a shorted capacitor of polar (Pca21) Hf0.5Zr0.5O2 (111) between Ru(0001) electrodes (6 cation planes thick, ordered alloy, hcp Ru strained to fit the film, abrupt single-domain model, polarization counted from cubic fluorite, with Zn in place of all the outermost cations and 1 O removed for each outermost cation at its top interface, polarized away from the top interface) was studied in PBEsol on r²SCAN+rVV10 geometries (remark: not checked against measurements), where its shift of the top interface's electron barrier from the stoichiometric interface's equals 1.04 eV.
Within LDA on r²SCAN+rVV10 geometries, a ferroelectric o-phase (Pca21) Hf$_{0.5}$Zr$_{0.5}$O$_{2}$ (001) layer between two grounded O-terminated RuO$_{2}$ (100) contacts (8 cation planes thick, ordered alloy, rutile RuO2 strained to fit the film, abrupt single-domain model, polarization counted from cubic fluorite, with 1 O added for each outermost cation at its top interface, polarized toward the top interface) (remark: not checked against measurements; carriers spilled into the film in r2SCAN+rVV10, so barriers and fields reflect a pinned band edge, not the interface; sensitive to spin in the reference capacitor; the reference film became distorted at an interface) is found to have a shift of the top interface's electron barrier from the stoichiometric interface's of 2.79 eV.
a shorted capacitor of polar (Pca21) Hf0.5Zr0.5O2 (001) between Ti-ended TiN(111) electrodes (8 cation planes thick, ordered alloy, rock-salt TiN strained to fit the film, abrupt single-domain model, polarization counted from cubic fluorite, with 1/2 H added for each outermost cation at its top interface, polarized toward the top interface) was studied in LDA on r²SCAN+rVV10 geometries (remark: not checked against measurements; the reference film became distorted at an interface), where its shift of the top interface's electron barrier from the stoichiometric interface's equals 0.94 eV.
a zero-bias MIM junction of FE HfO$_{2}$(111) (Pca2_1) with Ru(0001) on both sides (6 cation planes thick, hcp Ru strained to fit the film, abrupt single-domain model, polarization counted from cubic fluorite, with 1 O added for each outermost cation at its top interface, polarized away from the top interface) was studied in r²SCAN+rVV10 (remark: not checked against measurements), where its shift of the top interface's electron barrier from the stoichiometric interface's equals 0.89 eV.
Within LDA on r²SCAN+rVV10 geometries, a short-circuited CoSi$_{2}$(001)/Hf$_{0.5}$Zr$_{0.5}$O$_{2}$(001)/CoSi$_{2}$(001) capacitor with a ferroelectric Pca2_1 film and Si-terminated electrodes (8 cation planes thick, ordered alloy, fluorite-type CoSi2 strained to fit the film, abrupt single-domain model, polarization counted from cubic fluorite, with 1/2 F added for each outermost cation at its top interface, polarized away from the top interface) (remark: not checked against measurements; the electrode is strained by up to 5.1%; an electrode reconstructed) is found to have a shift of the top interface's electron barrier from the stoichiometric interface's of -0.01 eV.
the Rh(111)/Pca2_1-Hf$_{0.5}$Zr$_{0.5}$O$_{2}$(111)/Rh(111) junction in short circuit (6 cation planes thick, ordered alloy, fcc Rh strained to fit the film, abrupt single-domain model, polarization counted from cubic fluorite, with 1 O removed for each outermost cation at its top interface, polarized toward the top interface) was studied in LDA on r²SCAN+rVV10 geometries (remark: not checked against measurements), where its shift of the top interface's electron barrier from the stoichiometric interface's equals -0.71 eV.
a RuAl(110)/Pca2_1-Hf$_{0.5}$Zr$_{0.5}$O$_{2}$(001)/RuAl(110) heterostructure under short-circuit boundary conditions (8 cation planes thick, ordered alloy, CsCl-type RuAl strained to fit the film, abrupt single-domain model, polarization counted from cubic fluorite, with 1/2 O added and 1/2 H added for each outermost cation at its top interface, polarized away from the top interface) was studied in PBEsol on r²SCAN+rVV10 geometries (remark: not checked against measurements), where its shift of the top interface's electron barrier from the stoichiometric interface's equals 0.00 eV.
a ferroelectric o-phase (Pca21) ZrO$_{2}$ (001) layer between two grounded Ti-terminated TiN (111) contacts (8 cation planes thick, rock-salt TiN strained to fit the film, abrupt single-domain model, polarization counted from cubic fluorite, with 1/2 O removed and 1/2 F added for each outermost cation at its top interface, polarized toward the top interface) was studied in RPBE on r²SCAN+rVV10 geometries (remark: not checked against measurements; a band edge is near the Fermi level in r2SCAN+rVV10, so carriers may spill into the film in the reference capacitor; electrons in the film probably pin an interface's barrier in the reference capacitor), where its shift of the top interface's electron barrier from the stoichiometric interface's equals 0.39 eV.